TiHfGe₂O₈ (I4̄, #82) (SL with (m, n) = (1, 1)) was studied in PBEsol, where its V/N equals 10 A^3/atom.